Calculations on Fe4Co3 (space group R-3m) with r2SCAN+rVV10 (remark: doubtful: it includes the strain energy of another functional's geometry) yield a ΔEf of -0.19 eV atom⁻¹.